DFT results

formula  symmetry  functional  result
SnTeSe  #62  r2SCAN+rVV10  average Sn Bader charge 0.93 e; average Te Bader charge -0.14 e; average Se Bader charge -0.79 e
L12 MgAl₃  -  r2SCAN  average Mg Bader charge 1.55 e; average Al Bader charge -0.52 e
Pb₂Sb₂S₅  #62  r2SCAN+rVV10  average Pb Bader charge 1.09 e; average Sb Bader charge 1.23 e; average S Bader charge -0.93 e
Ca₂Pt₄InSb₃  #115  r2SCAN  average Ca Bader charge 1.47 e; average Pt Bader charge -1.14 e; average In Bader charge 0.63 e; average Sb Bader charge 0.33 e
Ca₃MgAg₂  #123  r2SCAN  average Ca Bader charge 1.29 e; average Mg Bader charge -0.94 e; average Ag Bader charge -1.46 e
VRh6Ga  P4/mmm  r2SCAN  average V Bader charge 1.32 e; average Rh Bader charge -0.33 e; average Ga Bader charge 0.65 e
BaAl₂Te₄  #66  r2SCAN+rVV10  average Ba Bader charge 1.45 e; average Al Bader charge 2.00 e; average Te Bader charge -1.36 e
SrPd₂Al₉  #191  r2SCAN  average Sr Bader charge 1.35 e; average Pd Bader charge -4.45 e; average Al Bader charge 0.84 e
WRu₃Ga₂  #123  r2SCAN  average W Bader charge 0.83 e; average Ru Bader charge -0.64 e; average Ga Bader charge 0.54 e
La₂Pt₆P₃  #141  r2SCAN  average La Bader charge 1.71 e; average Pt Bader charge -0.50 e; average P Bader charge -0.13 e
lapieite (CuNiSbS₃)  -  r2SCAN  average Cu Bader charge 0.56 e; average Ni Bader charge 0.53 e; average Sb Bader charge 1.15 e; average S Bader charge -0.75 e
Ca₅Sn₃S₁₁  #2  r2SCAN+rVV10  average Ca Bader charge 1.56 e; average Sn Bader charge 1.59 e; average S Bader charge -1.14 e
LaCoNi  #187  r2SCAN  average La Bader charge 1.39 e; average Co Bader charge -0.59 e; average Ni Bader charge -0.80 e
NaAlSiS4  Cmcm  r2SCAN  average Na Bader charge 0.87 e; average Al Bader charge 2.35 e; average Si Bader charge 2.71 e; average S Bader charge -1.48 e
La₃RuGe₂  #62  r2SCAN  average La Bader charge 1.29 e; average Ru Bader charge -1.08 e; average Ge Bader charge -1.40 e
Sc4Ni2C5  Pmm2  r2SCAN  average Sc Bader charge 1.72 e; average Ni Bader charge -0.23 e; average C Bader charge -1.28 e
TaNb₂Au  #65  r2SCAN  average Ta Bader charge 0.03 e; average Nb Bader charge 0.40 e; average Au Bader charge -0.84 e
LaAg6Si2  P4/mmm  r2SCAN  average La Bader charge 1.55 e; average Ag Bader charge -0.14 e; average Si Bader charge -0.35 e
Hf₅Fe₃  #123  r2SCAN  average Hf Bader charge 0.82 e; average Fe Bader charge -1.37 e
CrMoSe₄  #187  r2SCAN+rVV10  average Cr Bader charge 1.14 e; average Mo Bader charge 1.06 e; average Se Bader charge -0.55 e
SrGaSn  #187  r2SCAN  average Sr Bader charge 1.37 e; average Ga Bader charge -0.56 e; average Sn Bader charge -0.81 e
TaPt₆Ag  #123  r2SCAN  average Ta Bader charge 1.91 e; average Pt Bader charge -0.36 e; average Ag Bader charge 0.27 e
Zr₂AgAl₃  #166  r2SCAN  average Zr Bader charge 1.07 e; average Ag Bader charge -2.05 e; average Al Bader charge -0.03 e
C₄H₅CdClN₂O₃  #14  r2SCAN+rVV10  average Cd Bader charge 1.34 e; average C Bader charge 0.66 e; average O Bader charge -1.25 e; average N Bader charge -0.80 e; average H Bader charge 0.41 e; average Cl Bader charge -0.67 e